Calculated properties

antipolar orthorhombic (Pbca) Hf0.5Zr0.5O2 with Si on 3.12% of the cation sites and Ce on 3.12% of the cation sites, stress-free, one quasi-random Hf15Zr15SiCeO64 cell by HSE06 on r2SCAN+rVV10 geometries (remark: not checked against measurements) => shift of the highest occupied level from its position in the polar Pca2_1 phase, using anion alignment 0.06 eV, CBM relative to the polar Pca21 phase's CBM, anion-aligned 0.09 eV
Hf1 N1 (#225), free-standing (100) nanofilm (thickness 0.68 nm), at 300 K, for charge transport in the [001] direction in a slab of 3 atomic planes by PBEsol on rescaled r2SCAN geometries (remark: not checked against measurements) => conductance per unit width in the ballistic limit 7.66 G₀/nm, Sharvin conductance per unit cross section G_Sh/A 0.882 ×10¹⁵ S/m², ballistic conductance per area normalized to the bulk value 0.818, conductivity ratio σ/σ_bulk assuming equal, constant relaxation times 0.696
FSG (SiOF) with 7 at.% F (modeled as Si36F8O68), reaction Si-O + H2S → Si-SH + H-O of one molecule with one Si-O bond, one reaction site chosen for its low-lying saddle point, scissile bond 1.62 Å, target Si with a first shell of 1 F and 3 O, leaving O shared by 2 Si at an angle of 122° by r2SCAN on r2SCAN+rVV10 geometries (remark: barely checked against measurements; the glass is a bond-switching model; probably about 0.2 eV too low, to judge by coupled cluster on molecules) => transition-state energy relative to the gas-phase molecule and pristine glass 1.66 eV, E_a (from the molecule's lowest state next to the bond) 1.38 eV
InAl3As4 (P-43m), P on In's site, an ordered alloy by DFT-HSE06 => ZPL for capture of a valence-band hole (initial charge state 0) 1.24 eV, Franck–Condon shift for hole capture at charge 0 0.17 eV, average vibrational quantum for hole capture by a center of charge 0 33 meV, S (Huang–Rhys, lower bound) for h⁺ capture at q = 0 5.3, classical activation barrier to radiationless hole capture at a centre of charge 0 1.65 eV, luminescence peak if a centre of charge 0 captures a hole radiatively 1.07 eV